Computed values

- CuLaP in P6$_{3}$/mmc, hexagonal: r2SCAN meta-GGA ΔE$_{f}$ -1.13 eV atom⁻¹
- TlPd$_{6}$Sr$_{2}$ in C2/m, monoclinic: r2SCAN meta-GGA ΔE$_{f}$ -0.49 eV atom⁻¹
- ScSb2O4Cl in P4/mmm: r2SCAN meta-GGA ΔE$_{f}$ -2.13 eV atom⁻¹
- Al$_{2}$Ba$_{3}$Si$_{2}$ in Immm, orthorhombic: DFT (PBEsol) ΔE$_{f}$ -0.39 eV atom⁻¹